First-principles data

DFT-r2SCAN gives tetragonal Ba2Au4InSn3 (space group P-4m2, No. 115) an electrons per atom (filled shells, In 5p) of 2.3, a band centre from the Fermi level (filled shells, In 5p) of -2.93 eV, an electrons per atom (filled shells, Sn 5s) of 1.6, a band centre from the Fermi level (filled shells, Sn 5s) of -7.31 eV, an electrons per atom (filled shells, Sn 5p) of 3.2 and a band centre from the Fermi level (filled shells, Sn 5p) of -2.76 eV.
DFT-r2SCAN predicts that orthorhombic Sr2NiPtIn4 (space group Amm2, No. 38) has an electrons per atom (filled shells, Ni 3d) of 9.0, a band centre from the Fermi level (filled shells, Ni 3d) of -1.50 eV, an electrons per atom (filled shells, Pt 5d) of 9.2, a band centre from the Fermi level (filled shells, Pt 5d) of -3.27 eV, an electrons per atom (filled shells, In 5s) of 1.3 and a band centre from the Fermi level (filled shells, In 5s) of -5.64 eV.